crystal, space group, system, functional, remark, highest Γ-point phonon frequency [cm^-1]
La2 O4 Sr1, "Fd-3m, cubic", -, r2SCAN meta-GGA, without LO-TO splitting, 487
Ag1 K1 Po1, "P4/nmm, tetragonal", -, r2SCAN meta-GGA, without LO-TO splitting, 119
Al1 Cu2 Ti1, "Fm-3m, cubic", uniaxial strain ε = -1.5% along [110], vdW-DF2, without LO-TO splitting, 259
Sn2Pb3Se2Te3, R3m, -, DFT (PBEsol), without LO-TO splitting, 141